DFT results

Crystal	Symmetry	Functional	Result
Ag4BC	P4/mmm	HSE06	formation energy per atom 1.30 eV atom⁻¹
cubic NaScOsH6	F-43m	HSE06	incompressibility 82 GPa